{"compound": "interstitial H near the orthorhombic HfO₂(100)/amorphous SiO₂ interface", "system": "6.4 Å into the amorphous SiO2 from interface 1, bonded to 1 O at charge +1, bonded to 1 Si at charge -1", "method": "HISS", "remark": "one site in one model; shallow levels aren't counted; its depth differs with its charge", "stable charge with the Fermi level at the VBM of orthorhombic HfO2 [e]": 1, "stable charge with the Fermi level at the CBM of orthorhombic HfO2 [e]": -1}